Computed values

optPBE-vdW gives Ce2NiRh5B2 (I4/mmm) (remark: doubtful: it includes the strain energy of another functional's geometry) a formation energy of -0.66 eV/atom.
EAM (force field) gives NiAgCo3 (Cm) a shear modulus (Hill average) of 37.51 GPa, a Young's modulus (Hill average) of 103.6 GPa, a Poisson's ratio (Hill average) of 0.381, a longitudinal speed of sound in a polycrystal of 4.631 km/s, a transverse speed of sound in a polycrystal of 2.029 km/s and an elastic Debye temperature of 293.8 K.